DFT results

PBEsol+SOC run on V2Ni3 intermetallic in Cmcm, orthorhombic, (001) facet, 4.1 Å thin film finished: net moment = 0.18 μB/atom
GGA-PBEsol run on silver(III) oxide (Ag2O3) in Fdd2, orthorhombic, (110) facet, 16.2 Å thin film (remark: doubtful: the gap is so narrow that the bands may be crossed or inverted) finished: calculated smallest direct gap = 0.094 eV
r2SCAN+rVV10 run on alpha-nickel molybdate, Ta atom occupying a Ni lattice site (Ta_Ni) (site 1 of 2), 1-in-4 replacement finished: net spin moment of the cell = 7 μB, largest spin moment on one atom = 1.647 μB
SevenNet-0 (machine-learned potential) run on Pt4Ni3Al2 intermetallic in C2/m, monoclinic, Co atom occupying a Pt lattice site (Co_Pt) (next to 4 Al, 4 Ni and 4 Pt), 1-in-16 replacement finished: substitution energy = 0.70 eV
GGA-PBEsol run on Pt3Ni3Ge2Si4 in Pmm2, orthorhombic, Ga atom occupying a Si lattice site (Ga_Si) (site 3 of 4), 1-in-16 replacement finished: density of states within about 0.4 eV of the Fermi level = 0.271 states/eV per atom
GGA-PBEsol run on Ba2MgF6 in P-3m1 (remark: without LO-TO splitting) finished: top optical phonon = 446 cm-1
GGA-PBEsol run on VAu3 in P4/nmm, (100) surface, 9.3 Å film finished: work function = 4.82 eV
r²SCAN run on titanium nickel silicide (TiNi2Si2) in I4/mmm, tetragonal finished: density of states within about 0.4 eV of the Fermi level = 0.655 states/eV per atom